First-principles data

compound & symmetry & case & functional & remark & result \\
\hline
Al$_6$As$_5$Sb & R3, No. 146 & - & r²SCAN & - & unit-cell parameter a 7.034 Å; unit-cell edge length c 20.07 Å \\
Hf$_3$Cu(110) slab & P4/mmm, No. 123 & 8.8 Å thick film & HSE & - & electron work function 3.98 eV \\
Sc5AsSe5 & C2/m & (100) surface, 11.4 Å film & r²SCAN & - & electron work function 3.68 eV \\
Zr$_3$O(10-10) slab & R-3c, No. 167 & 6.5 Å thick film & r²SCAN & - & electron work function 3.03 eV \\
MgBe2P2 & P-3m1 & (11-20) surface, 12.7 Å film & HSE & - & CBM depth below vacuum 3.64 eV \\
Cd4SeTe3 & Cm & - & GGA-PBEsol & - & cell volume per atom 32.4 A^3/atom \\
W$_2$Pt$_3$Pd & Pmm2, No. 25 & - & vdW-DF2 & - & electronic density of states near the Fermi level (within about 0.2 eV) 0.580 states/eV per atom \\
Hf$_4$InN$_3$ & P6$_3$/mmc, No. 194 & oxygen atom occupying a nitrogen lattice site (site 2 of 2), sublattice concentration 1/18 & GGA-PBEsol & - & electronic density of states near the Fermi level (within about 0.4 eV) 0.280 states/eV per atom \\
MgZn$_2$Te$_3$(110) slab & C222$_1$, No. 20 & 5.9 Å thick film & HSE & - & computed electronic band gap 2.90 eV \\
Nb2WSe4S2 & Cm & - & HSE06+D3(BJ) & doubtful: it includes the strain energy of another functional's geometry & excess enthalpy over a mechanical mixture of C2/m Nb$_2$WSe$_6$ and C2/m Nb$_2$WS$_6$ -8.319 meV per atom \\
Au$_3$Ge$_2$(010) slab & P-1, No. 2 & 10.5 Å thick film & r²SCAN & - & electronic density of states near the Fermi level (within about 0.2 eV) 0.410 states/eV per atom \\
CaBiO$_2$I & Cmcm, No. 63 & sulfur atom occupying an oxygen lattice site, sublattice concentration 1/12 & r²SCAN & - & ΔE$_{sub}$ 3.12 eV \\